Computed values

compound & symmetry & system & theory & remark & result & experimental value \\
\hline
orthorhombic CaZrO3 & Pnma & - & DFT (PBEsol) & without LO-TO splitting & highest zone-center phonon 760 cm-1 & - \\
YSc2AlN4 & Pm & - & r2SCAN meta-GGA & - & mean distance from the Sc site to its 4 nearest neighbours 2.131 Å & - \\
Na2SrSnCl6 & R3 & - & r2SCAN+rVV10 & - & volume 27.5 Å³/atom & - \\
Ti$_{8}$NbVCo$_{2}$ & I4/mmm, no. 139 & (001) plane strained biaxially by +3% & HSEsol+SOC & - & density of states within about 0.4 eV of the Fermi level 1.120 states/eV per atom & - \\
Zr6RhNi & Pm-3 & - & HSE06 hybrid DFT & - & density of states within about 0.2 eV of the Fermi level 0.862 states/eV per atom & - \\
AuGa$_{2}$ & Ibam, no. 72 & - & HSE06 hybrid DFT & - & calculated band gap 0.00 eV & AuGa2 (CaF2 type, Fm-3m): band gap = 0 eV (a metal, no gap) \\
RbNaIn$_{2}$Si$_{2}$ & P4mm, no. 99 & - & DFT (PBEsol) & - & formation energy 0.04 eV/atom & - \\
In3AlN4 & P-43m & +2% biaxial strain in the (001) plane & r2SCAN meta-GGA & - & calculated band gap 0.76 eV & - \\
CaSn$_{3}$Se$_{4}$ & Pm$\bar{3}$m, no. 221 & - & PBE0-1/3 & doubtful: it includes the strain energy of another functional's geometry & energy of mixing from SnSe and CaSe in the Fm-3m structure 69.36 meV/atom & - \\
RhCu$_{3}$ & Pmm2, no. 25 & - & DFT (PBEsol) & - & resistivity at 300 K 8.9 μΩ cm & - \\
Hf$_{2}$TaSn & Cmcm, no. 63 & - & r2SCAN meta-GGA & - & density of states within about 0.2 eV of the Fermi level 0.686 states/eV per atom & - \\
GaBN$_{2}$ & Cm, no. 8 & - & DFT (PBEsol) & - & bulk modulus 257 GPa & - \\